{"formula": "Cs2HgTe2 (cesium mercury telluride)", "sg": "Ibam", "xc": "GW (G₀W₀@r²SCAN)", "computed VBM–CBM gap [eV]": 2.7}
{"formula": "TaSi2 (tantalum silicide)", "sg": "P3_112", "case": "Bi incorporated on the Si sublattice (BiSi), 1/18 substitution", "xc": "LDA", "density of states N(E) averaged over approximately EF ± 0.4 eV [states/eV per atom]": 0.311}
{"formula": "WSnS2Te2", "sg": "Cm", "case": "nanosheet, 2 monolayers", "xc": "HSE06", "computed VBM–CBM gap [eV]": 0.0}
{"formula": "TiVW4N6", "sg": "Pm", "xc": "r²SCAN+SOC", "density of states N(E) averaged over approximately EF ± 0.4 eV [states/eV per atom]": 0.422}
{"formula": "MnAl", "sg": "Pm-3m", "case": "Re substituting for Al, 1 in 16", "xc": "vdW-DF-cx", "remark": "doubtful", "density of states N(E) averaged over approximately EF ± 0.4 eV [states/eV per atom]": 1.168, "spin polarisation in the vicinity of the Fermi level [%]": -52.59, "total magnetic moment per cell [μ_B]": 26.57, "maximum local spin moment [μ_B]": 2.177}
{"formula": "HfCoAs (hafnium cobalt arsenide)", "sg": "Pnma", "case": "(1 0 0) slab, t_film = 9.6 Å", "xc": "r2SCAN", "average distance from each atom to its closest neighbor [Å]": 2.419, "slab thickness between the outermost nuclei [Å]": 9.359, "shortest interatomic distance [Å]": 2.244}
{"formula": "In2Ga5P6As", "sg": "P1", "case": "neutral vacancy on the Ga sublattice (VGa) (site 1 of 5), 42-atom supercell", "xc": "PBEsol+D3(BJ)", "remark": "doubtful", "total magnetic moment per cell [μ_B]": 0.390, "maximum local spin moment [μ_B]": 0.059}
{"formula": "Ca3Ag2F8 (calcium silver fluoride)", "sg": "P2/m", "case": "(1 0 0) slab, t_film = 20.0 Å", "xc": "HSE06", "average distance from each atom to its closest neighbor [Å]": 2.272, "slab thickness between the outermost nuclei [Å]": 18.50, "shortest interatomic distance [Å]": 2.234}
{"formula": "SrV4O10", "sg": "P-1", "xc": "HSE06", "remark": "doubtful", "computed maximum bandgap in the neighbourhood of the Fermi energy [eV]": 2.681}
{"formula": "Zr4Sn4Fe2CoNi", "sg": "P4", "xc": "PET-OMat-S (machine-learned potential)", "Hill-averaged shear modulus GH [GPa]": 60.91, "isotropic Young's modulus in the Voigt–Reuss–Hill (VRH) scheme [GPa]": 154.6, "highest Γ-point phonon frequency of the simulation cell [cm-1]": 274.2, "enthalpy of mixing ΔH_mix from the P4212 end members Zr2Sn2FeCo and Zr2Sn2FeNi [meV atom⁻¹]": -0.287, "Poisson's ratio (Hill)": 0.269, "longitudinal sound speed in the polycrystalline material [km/s]": 4.862}
{"formula": "antiperovskite Sr3GeO", "sg": "Pnma", "case": "(0 0 1) slab, t_film = 7.1 Å", "xc": "HSE06", "electron affinity χ [eV]": 1.7}
{"formula": "NbCu2Zn3", "sg": "P4/mmm", "case": "Cd substituting for Zn (14-fold site), 1 in 12", "xc": "r²SCAN+SOC", "density of states N(E) averaged over approximately EF ± 0.4 eV [states/eV per atom]": 0.340}
{"formula": "Pt-Zn compound Pt3Zn2", "case": "(0001)-oriented film, slab thickness ca. 11 Å, Miller indices {111} in the underlying cubic lattice, Rh substitution at the outermost Pt positions", "xc": "LDA+SOC", "density of states N(E) averaged over approximately EF ± 0.2 eV [states/eV per atom]": 0.900}
{"formula": "RbHS", "sg": "R3m", "case": "neutral vacancy on the Rb sublattice (VRb), 36-atom supercell", "xc": "HSE06", "remark": "doubtful: the run may have ended in a false, metastable or unconverged electronic or spin state", "computed maximum bandgap in the neighbourhood of the Fermi energy [eV]": 4.213, "computed HOMO-LUMO energy gap ΔEHL [eV]": 0.000}
{"formula": "Ti-Co compound TiCo", "sg": "Pnma", "case": "(1 0 0) slab, t_film = 13.0 Å", "xc": "PBEsol", "density of states N(E) averaged over approximately EF ± 0.2 eV [states/eV per atom]": 0.822}
{"formula": "MnAg3S4 (manganese silver sulfide)", "sg": "I-42m", "xc": "PBEsol", "volume [A^3/atom]": 21}